Calculated properties

HSE06 gives Lu2 O5 Se1 (P2_1/c) an average volume per atom of 14.4 A^3/atom.
r2SCAN predicts that Rb2BaMgBr6 (Fm-3m) has a r2SCAN-calculated ε_inf of 2.79.
PBE predicts that TbPd2Zn (Fm-3m) has a ΔHf of -0.71 eV/atom.
r2SCAN gives Rb2PtO2 (Immm) (no spin) a ΔHf of -1.15 eV/atom.
r2SCANh gives Bi1 La1 O6 Ra2 (C2/m) a net magnetization of 0.00 μ_B/atom.
HSE06 predicts that Be1 O7 S2 (P-42_1m) has a calculated Eg of 7.97 eV.
r2SCAN predicts that Co1 Re1 Ta2 (Fm-3m) has a ΔHf of -0.32 eV/atom.
r2SCAN predicts that Ba1 Fe1 K1 O2 (P4/nmm) has a mass per unit volume of 4.28 g/cm3, a signed distance to the hull of all other phases (positive above) of 158 meV per atom, an atomization energy per atom of 4.35 eV/atom and a DOS at EF of 0.05 per eV per atom.